DFT results

According to HSE06, the v$_\text{Ca}^{0}$ defect in AgCaF$_{3}$ (R3c, no. 161) (30 atoms per supercell) (remark: doubtful: the run may have ended in a false, metastable or unconverged electronic or spin state) has a calculated max. energy gap near E$_{F}$ of 3.371 eV and a calculated E$_{LUMO}$ − E$_{HOMO}$ of 0.470 eV.

According to r2SCAN+rVV10, PtZrSSe$_{3}$ (Cm, no. 8) has an average electron effective mass of 0.45 m_e.